First-principles data

Compound  System  Functional  Remark  avg. Bader partial charge, added Br on 1 Hf [e]  Average Br-Hf distance for added Br with 1 bonded Hf neighbors [Å]
initially bare a-HfO₂ with 5.0 HBr adsorbed per nm²  1.20 nm² surface cell  r2SCAN+rVV10  a rebuilt layer, which a real surface needn't reach; one patch of a glass that a learned potential made  -0.64  2.610